DFT results

Task: estimate the DFT (PBEsol) result for Sr2HfSnO6 (strontium hafnium tin oxide) (P4/mmm) (P = 2.5 GPa).
Answer: calculated energy gap 3.72 eV